Simulation summary

| Formula | Symmetry | Case | Theory | Remark | Result |
|---|---|---|---|---|---|
| InCu4Mn | P63mc | (10-10)-oriented surface, 8.4 Å thin film | HSE06 | - | electronic density of states near the Fermi level (within about 0.2 eV) 0.331 states/eV per atom; spin polarization ratio near the Fermi energy -4.29 % |
| NiCo2Si3 | - | film, in (11-20) orientation,, thickness ≈ 8 Å, indexed as {110} in the underlying cubic cell | r2SCAN | - | electronic density of states near the Fermi level (within about 0.2 eV) 0.638 states/eV per atom |
| Rh2CaGeP | I4mm | (100)-oriented surface, 8.0 Å thin film | PBEsol | - | electronic density of states near the Fermi level (within about 0.2 eV) 0.614 states/eV per atom |
| Ag4Zr | Immm | (001)-oriented surface, 7.3 Å thin film | vdW-DF-cx | - | electronic density of states near the Fermi level (within about 0.2 eV) 0.473 states/eV per atom |
| Ir5Ru | P4/mmm | (110)-oriented surface, 3.8 Å thin film | r2SCAN | - | electronic density of states near the Fermi level (within about 0.2 eV) 1.826 states/eV per atom |
| NiPt2Fe3 | C2/m | - | HSE06 | - | electronic density of states near the Fermi level (within about 0.2 eV) 0.424 states/eV per atom; spin polarization ratio near the Fermi energy -39.54 %; maximum local spin moment 3.379 Bohr magnetons |
| Ru4WTa5 | P4/mmm | (101)-oriented surface, 9.4 Å thin film | PBEsol | - | electronic density of states near the Fermi level (within about 0.2 eV) 0.769 states/eV per atom |
| Ru4PdSi5 | P4/mmm | (110) surface, 8.2 Å film | r2SCAN | - | electronic density of states near the Fermi level (within about 0.2 eV) 0.401 states/eV per atom |
| Pd7Cr3 | C2/m | (110)-oriented surface, 14.9 Å thin film | vdW-DF2 | not the ground state | electronic density of states near the Fermi level (within about 0.2 eV) 1.168 states/eV per atom; spin polarization ratio near the Fermi energy 65.55 %; maximum local spin moment 3.433 Bohr magnetons |
| ScY2Mg | P4/mmm | (110)-oriented surface, 12.4 Å thin film | optPBE-vdW | - | electronic density of states near the Fermi level (within about 0.2 eV) 1.776 states/eV per atom |
| Co2NbSc | P4/mmm | (110)-oriented surface, 6.4 Å thin film | PBEsol | - | electronic density of states near the Fermi level (within about 0.2 eV) 0.725 states/eV per atom; spin polarization ratio near the Fermi energy -7.03 %; maximum local spin moment 0.505 Bohr magnetons |
| Sc2Se | Pnma | (100) surface, 10.8 Å film | PBEsol | - | electronic density of states near the Fermi level (within about 0.2 eV) 1.045 states/eV per atom |